Computed values

[r2SCAN + one-dimensional multiphonon theory with HSE06 coupling] 4H-SiC (space group P63mc), Ge on Si's site next to a vacancy of C, on the hexagonal site of Si and the quasi-cubic site of C, net spin 1 μB at charge +1 and 0 μB at charge 0 (remark: from an extrapolated curve; such values missed their lab check badly, and real capture can be far faster): direct multiphonon hole capture cross-section at 300 K, charge state 0 = 6.5e-17 cm²
[r2SCAN + one-dimensional multiphonon theory with HSE06 coupling] diamond cubic Si (space group Fd-3m), Sn on Si's site next to interstitial Cu, net spin 0 μB at charge +1 and 1 μB at charge 0 (remark: depends on the cell's size; from an extrapolated curve; other routes probably dominate; such values missed their lab check badly, and real capture can be far faster): direct multiphonon electron capture cross-section at 300 K, charge state +1 = 4.9e-15 cm²